Simulation summary

PET-OMat-S (machine-learned potential) run on Co3Mo3Ge2Si2 (Pm, no. 6) finished: formation enthalpy = -0.19 eV atom⁻¹
PBE0@PBE run on Mg2GeO2Se2 (Cm, no. 8) finished: computed energy gap = 2.35 eV